According to HISS, an O vacancy with added F near the interface of amorphous HfO2 on monolayer MoS2 (1.1 Å into the amorphous HfO2 from interface 1) (remark: one site in one model; shallow levels aren't counted) has a stable charge state across the band gap of monolayer MoS2 of 1 e.

At the r2SCAN-D4//ωB97X-D3(BJ) level, dissociative electron capture by gaseous SnH2Br2 to give SnH2Br⁻ and atomic bromine (remark: not checked against measurements) shows a thermochemical onset at 0 K of 0.76 eV.

At the DFT-r2SCAN level, an O atom (bonded to 2 In and 2 Zn; 2.71 Å from the defect) at interstitial H (charge -1; as H on metal; nearest metals In at 1.8 Å, In at 2.3 Å, Zn at 2.4 Å, Zn at 3.0 Å and Zn at 3.1 Å) in amorphous indium gallium zinc oxide with an atomic ratio of In:Ga:Zn = 2:1:1 (remark: not checked against measurements; a learned potential made the glass; usually not the lowest form at this charge; without the cell's charged background, about 0.2 eV higher per unit of positive charge; with the core hole its sign may differ) shows an initial-state contribution to the O 1s binding energy shift from the average over O atoms in the defect-free film of 0.06 eV and a change in the atom's initial-state O 1s binding energy on introducing the defect of -0.02 eV.

At the r2SCAN with semicore states level, an O atom (bonded to 1 In and 2 Ga at 1.83 to 2.02 Å) in amorphous indium gallium zinc oxide with an atomic ratio of In:Ga:Zn = 1:4:1 (defect-free, quenched sample 1) (remark: such values missed their lab check; a learned potential made the glass) shows a ¹⁷O quadrupolar coupling constant C_Q of 5.11 MHz.

At the HISS level, a vacancy on the silicon sublattice in β-silicon nitride (net spin 0 μB at charge -2 and 1 μB at charge -3) (remark: a lower electronic state was found; such values missed their lab check) shows an E(q = -2, Req of q = -3) − E(q = -2, Req of q = -2) of 2.78 eV and an E(q = -3, Req of q = -2) − E(q = -3, Req of q = -3) of 3.49 eV.

According to r2SCAN-D4//ωB97X-D3(BJ), gaseous CFCl (name: chlorofluoromethylene) (remark: this method's mean absolute error is over its lab check's limit) has a VIE of 10.64 eV and an adiabatic EA of 1.25 eV.

According to r2SCAN+rVV10//rev-vdW-DF2, cyclo[CCHCHCHCH]* + * → cyclo[CCCHCHCH]* + H* over Ru(10-11) (remark: the same calculation in rev-vdW-DF2 missed its lab check) has an activation energy from the adsorbed reactant of 0.61 eV.

At the PBE0-D3(BJ)//ωB97X-D3(BJ) level, the gas-phase dissociative ionization e⁻ + GeBrI3 → GeBrI2⁺ + I + 2 e⁻ (remark: not checked against measurements) shows a thermochemical onset at 0 K of 10.10 eV.

At the rev-vdW-DF2//r2SCAN+rVV10 level, the reaction Zr* + 4 F* + Al(CH3)3(g) → Zr vacancy + ZrF3(CH3)(g) + AlF(CH3)2(g) at a top Zr atom (originally bonded to 6 F) on (100) crystal plane of beta-phase ZrF4, as a surface (1.54 nm² cell) (remark: r2SCAN+rVV10 missed its lab check on which materials etch) shows a net reaction energy per atom removed of 2.79 eV.

At the PBEsol + defect scattering theory level, off-center C on Ta's site in Al3Ta [I4/mmm] (D022 structure) (remark: not checked against measurements; only the initial slope, as a whole at.% may add far less; a host atom left its site as it relaxed; spin-orbit coupling would change it; another form has nearly the same energy) shows a Tr(Δρ0)/(3c) (c → 0) of 161 μΩ cm per at.%.

According to ωB97M-V//ωB97X-D3(BJ), gaseous PtCl(CO)2⁻ (anion of: dicarbonylchloroplatinum) has a 2S+1 (ground state) of 1.

According to DD-r2SCAN, interstitial oxygen in monoclinic zirconia (in its lowest form at each charge) (remark: not checked against measurements) has a minimum eigenvalue of the elastic dipole tensor P(q = +2), electron chemical potential at the VBM (positive for a defect that expands the host) of 1.4 eV, an intermediate principal value of the elastic dipole tensor (positive = expansive) for charge state +2, Fermi level at the VBM of 6.2 eV and a highest principal component of the elastic dipole tensor, P_max (charge state +2, Fermi level at the valence band maximum, positive for expansion of the host) of 9.9 eV.

At the ωB97X-D3(BJ) level, the gas-phase abstraction Ru(CH2CHCHCH2)(PhEt) + H → Ru(cyclo[C(CHCH3)CHCHCHCHCH])(CH2CHCHCH2) + H2 (PhEt: ethylbenzene) shows a first reactant's reacting C–H bond length of 1.10 Å, a Mayer bond order (MBO) of the reactive C–H bond in the first reactant of 0.94, a Ru Hirshfeld charge (first reactant) of 0.32 e and a q(C) at the reaction center of reactant 1 (Hirshfeld) of -0.07 e.

At the transition-state theory on ωB97M-V//r2SCAN+rVV10 level, the reaction OctPO3H2 → C8H18O3P* + H* (by O-H scission; OctPO3H2 = octylphosphonic acid) on a-Al2O3 with a surface OH coverage of 7.2 per nm² (2.22 nm² cell, gas at 10 Pa) (remark: r2SCAN+rVV10 missed its lab check on sticking probabilities; includes a surface proton's move; one patch of a glass that a learned potential made; other bonds change too; the product can fall back, so it assumes a further step that takes 1 s; the slab has a lower form) shows a log10 of the site-normalized net reaction rate in s⁻¹ at 150 °C, with competing channels neglected of -0.4, a log10 of the site-normalized net reaction rate in s⁻¹ at 250 °C, with competing channels neglected of -0.2, a log10 of the site-normalized net reaction rate in s⁻¹ at 350 °C, with competing channels neglected of 0.0 and a log10 of the site-normalized net reaction rate in s⁻¹ at 450 °C, with competing channels neglected of 0.1.

At the transition-state theory on rev-vdW-DF2//r2SCAN+rVV10 level, the etch step (*Ge)2(*SiH)GeF + HF(g) + H2O(g) → (*Ge)2GeF2 + *SiH2 + H2O(g) (HF breaking the Ge-Si dimer bond, with H2O as the proton's relay) on Si0.5Ge0.5(100)(2×1) with one H per dimer atom (1.22 nm² cell) (remark: r2SCAN+rVV10 missed its lab check on barriers; one random arrangement of the alloy) shows a log10 of the rate constant (s⁻¹) from the adsorbed state at 25 °C of -11.1, a log10 of the rate constant (s⁻¹) from the adsorbed state at 250 °C of -1.3 and a log10 of the rate constant (s⁻¹) from the adsorbed state at 600 °C of 3.9.

According to HSE06 on r2SCAN geometries, a Ga atom (bonded to 6 O; 2.75 Å from the defect) at interstitial H (charge -1; as H on metal; nearest metals In at 1.8 Å, In at 1.8 Å, Ga at 2.7 Å, Ga at 3.1 Å and In at 3.2 Å) in amorphous InGaZnO4 (remark: such values missed their lab check; a learned potential made the glass; usually not the lowest form at this charge) has a NQCC C_Q for Ga-71 of 13.0 MHz.

At the r2SCAN+rVV10 level, (Ta, N) co-doped rutile TiO2 with 1 Ta replacing Ti and 1 N replacing O in 16 formula units (lowest arrangement found, stress-free, space group Cm, the ideal rutile cell's axes a ≤ b) (remark: not checked against measurements; functionals disagree on how polar it is; undoped rutile TiO2 comes out much too soft; includes local shifts around the defects) shows an average a-axis polar displacement of titanium atoms of 0.017 Å, an average Ti polar off-centering along b of 0.017 Å and an average polar displacement of Ti along c of 0.001 Å.

At the r2SCAN+rVV10 level, a surface O atom (bonded to H and Si, and to Si of the adsorbate; donating an H bond to O; level with the adsorbate-free surface's top heavy atom) beside intact adsorbed SiCl2 on α-cristobalite SiO2(101) surface with 4.9 single silanol groups per nm² (coverage 0.61 per nm²) (remark: at best metastable, as a reacted form is lower) shows a length of the O–H bond of 0.98 Å, a length of the O–Si bond of 1.69 Å, an O–Si(ads) bond length of 1.99 Å and a H···O distance of the donated hydrogen bond of 2.07 Å.

According to optB88-vdW//rev-vdW-DF2, the CH3C(CH)OH adsorbate on the Co/Si-terminated CoSi2(110) facet (remark: the same calculation in rev-vdW-DF2 missed its lab check) has a formation energy (gas-phase references: CH4, H2O, H2) of 2.46 eV.

According to DFT-r2SCAN, vacancy-mediated molybdenum diffusion in ruthenium aluminide [Pm-3m] (on Al's site, paired with a vacancy of Al) (remark: not checked against measurements; the vacancy wasn't relaxed in its final electronic state) has a solute–vacancy binding energy (positive = attractive) of 0.01 eV.

According to HSE06-D3(BJ)//r2SCAN+rVV10, the reaction GaCl(g) → GaCl* (adsorption of a growth species) on clean InP(001)-2×4 with mixed dimers (2.77 nm² cell) (remark: not checked against measurements; a bond of the slab itself opens) has an energy change on adsorption ΔE of -1.37 eV.

According to HSE06 on r2SCAN geometries, an O atom (neighbours Ga at 1.83 Å (which has 4 O), Zn at 1.90 Å (5 O), Zn at 1.94 Å (4 O); 2.51 Å from the defect) at interstitial H (charge 0; as H on metal; nearest metals Zn at 1.7 Å, Zn at 1.9 Å, Zn at 2.9 Å, Zn at 3.0 Å and Ga at 3.1 Å) in amorphous gallium-zinc oxide (1:2 Ga:Zn) (remark: a learned potential made the glass; this form is never the stable one in HSE06) has an integrated s spin density within the atom's PAW sphere of 0.005 electrons and an α minus β p-electron population in the atom's PAW sphere of 0.174 electrons.

At the r2SCAN+rVV10//rev-vdW-DF2 level, the reaction AlClI2* → AlI2* + Cl* on Al/Rh-terminated RhAl(110) (remark: the same calculation in rev-vdW-DF2 missed its lab check; the saddle has no imaginary mode on a rigid slab) shows a transition-state level on the energy profile, with the gas-phase reactant as zero of -2.72 eV.

According to PBE0-D3(BJ), the gas-phase reaction Ta(nPr)F4 → TaF4 + nPr has a length of the Ta-C bond to the dissociating ligand before dissociation of 2.124 Å, a Σ(Wiberg-Mayer bond orders) to the leaving ligand of 0.94, a k_rel (relaxed force constant) of the bond undergoing dissociation of 224 N/m, a total Bader charge of the departing ligand in the reactant complex of -0.32 e and a vertical bond dissociation energy, electronic energy only of 355 kJ mol⁻¹.

At the transition-state theory on r2SCAN+rVV10 level, the reaction C6H6N* + H2 → aniline + H* at a full inhibitor layer of aniline (bound by aniline → C6H6N* + ½ H2; 5.4 per nm²) on bare (111) face of copper (1.48 nm² cell, gas at 10 Pa) (remark: this method missed its lab check on layers' densities and losses; a higher saddle may lie on the way) shows a common logarithm of the rate coefficient for the reverse process (per second) at 250 °C of 3.7 and a log10 of the reactive uptake coefficient at 250 °C of -8.4.

At the DD-PBE0 + transition-state theory with r2SCAN prefactors level, oxygen vacancy (V_O) in amorphous indium gallium zinc oxide with In:Ga:Zn = 1:2:1 (171-atom sample no. 6) (remark: a learned potential made the glass; not checked against measurements) shows an activation energy of the defect diffusion coefficient, charge +2, 100–400 °C of 1.41 eV and a log10 of the frequency factor D0 for diffusion in cm²/s, charge +2, 100–400 °C of -0.9.

According to ωB97M-V/C-PCM//B3LYP-D4, the aqueous-phase reaction [Si(OH)3(BH3)]⁻ + CH3C(O)OOH → [Si(OH)3(OBH3)]⁻ + CH3COOH (undissociated molecules at 1 mol/L in pure water, no explicit solvent) (remark: checked against only a few measurements) has a Gibbs free energy of reaction at 25 °C of -486.0 kJ mol⁻¹.

According to harmonic transition-state theory on optB88-vdW//rev-vdW-DF2, the reaction CH2OH* → CH2* + OH* on Si-terminated Mo3Si(110) (remark: the same calculation in rev-vdW-DF2 missed its lab check on barriers) has a log10 of the rate constant of the forward reaction in s⁻¹ at 200 °C of 8.7, a log10 of the rate constant of the forward reaction in s⁻¹ at 300 °C of 9.5, a log10 of the rate constant of the forward reaction in s⁻¹ at 400 °C of 10.1 and a log10(k_rev/s⁻¹) at 300 °C, per site at unit coverages of 0.9.

According to scalar-relativistic ωB97M-V, an isolated pair of neutral Na and Mn atoms (lowest electronic state found, relative to the separate atoms) (remark: not checked against measurements) has an interaction energy ΔE_int at 0.45 Å of 777.3 eV, an interaction energy ΔE_int at 0.5 Å of 562.5 eV, an interaction energy ΔE_int at 0.6 Å of 318.6 eV, an interaction energy ΔE_int at 0.7 Å of 197.8 eV, an interaction energy ΔE_int at 0.8 Å of 129.6 eV and an interaction energy ΔE_int at 0.9 Å of 85.46 eV.

According to RPBE//rev-vdW-DF2, SiCl2F2* -> SiClF2* + Cl* on PtSi(011) with Si termination, in the b < a < c setting (remark: not checked against measurements) has an energy of reaction with all species adsorbed separately of -1.29 eV.

At the scalar-relativistic r2SCAN level, an isolated pair of neutral He and B atoms (lowest electronic state found, positive if the B end is positive) shows a μ at 0.25 Å separation of -1.43 D, a μ at 0.3 Å separation of -0.42 D, a μ at 0.35 Å separation of -0.66 D, a μ at 0.4 Å separation of -0.85 D, a μ at 0.45 Å separation of -1.01 D and a μ at 0.5 Å separation of -1.15 D.

At the ωB97M-V/C-PCM//B3LYP-D4 with no outer waters and a literature proton hydration energy level, the aqueous half-reaction [Cu(OH)(H2O)5]²⁺ + e⁻ ⇌ [Cu(OH)(H2O)5]⁺ (remark: the same calculation in ωB97M-V/SMD missed its lab check; a ligand is largely a radical, so the oxidation state is only formal) shows a standard potential E° vs. SHE of 2.80 V.